NaTl-type LiCd (space group Fd-3m) by DFT (LDA) (remark: without LO-TO splitting) -> ω_max(Γ) 374 1/cm
ScPO₄ (scandium phosphate) (space group I-4, no. 82), (001) plane strained biaxially by +2.4% by PET-OMAD-S (machine-learned potential) (remark: without LO-TO splitting) -> ω_max(Γ) 1052 1/cm
In4 S3 Se1 (space group Pm, no. 6) by DFT-PBEsol (remark: without LO-TO splitting) -> ω_max(Γ) 308 1/cm
Hg7 S1 Se6 (space group Imm2, no. 44) by Stillinger-Weber (force field) (remark: without LO-TO splitting) -> ω_max(Γ) 333 1/cm